Simulation summary

According to r2SCAN+U, LiNiC3O6 (P-31m) has a largest atomic moment of 1.69 μB, a magnetisation of 0.00 T and a lead of parallel spins over the best other order of -20 meV per magnetic atom.
According to r2SCAN, aluminum chromium sulfide (AlCr4S8) (#216) has a largest atomic moment of 2.65 μB, a magnetisation of 0.53 T, a size of the spin polarisation at Fermi level of 100 % and a lead of parallel spins over the best other order of 16 meV per magnetic atom.
According to r2SCAN+D4, Ce2PH4 (#166) (remark: the magnetic order is undecided) has a largest atomic moment of 0.51 μB, a magnetisation of 0.13 T, a size of the spin polarisation at Fermi level of 100 % and a lead of parallel spins over the best other order of 4 meV per magnetic atom.
According to r2SCAN, MgMnTe2 (R-3m) has a largest atomic moment of 4.51 μB, a magnetisation of 0.00 T and a lead of parallel spins over the best other order of -21 meV per magnetic atom.
According to r2SCAN, thallium manganese sulfide (TlMn2S4) (#10) (remark: the magnetic order is undecided) has a largest atomic moment of 3.49 μB, a magnetisation of 0.51 T, a size of the spin polarisation at Fermi level of 100 % and a lead of parallel spins over the best other order of 2 meV per magnetic atom.
At the r2SCAN level, the Mn-Rh compound MnRh3 (#221) shows a largest atomic moment of 3.73 μB, a magnetisation of 0.00 T, a size of the spin polarisation at Fermi level of 0.00 % and a lead of parallel spins over the best other order of -131 meV per magnetic atom.
According to r2SCAN, the Pu-Ir-Zn compound Pu2Ir2Zn (#71) (remark: the magnetic order is undecided) has a largest atomic moment of 4.65 μB, a magnetisation of 0.00 T, a size of the spin polarisation at Fermi level of 0.00 % and a lead of parallel spins over the best other order of -2 meV per magnetic atom.
At the r2SCAN+U level, ilmenite-type MnSnO3 shows a largest atomic moment of 4.21 μB, a magnetisation of 0.00 T and a lead of parallel spins over the best other order of -13 meV per magnetic atom.